Simulation summary

crystal	space group	case	functional	electron band mass [m₀]
AlCOY	R-3m, rhombohedral	uniaxial [11-20] strain of -2.4%	vdW-DF-C09	0.36